{"compound": "neutral complex [WOCl₂(OH)(H₂O)₂] in water", "system": "distorted octahedral, S = 1/2", "method": "ωB97M-V/SMD//B3LYP-D4 with no outer waters", "intrinsic atomic orbital charge on W [e]": 1.70, "mean intrinsic atomic orbital charge per Cl ligand [e]": -0.51, "intrinsic atomic orbital charge on the oxo ligand [e]": -0.60, "intrinsic atomic orbital charge on the hydroxide ligand [e]": -0.45, "mean intrinsic atomic orbital charge per water ligand [e]": 0.18, "intrinsic atomic orbital charge on the most positive H [e]": 0.453}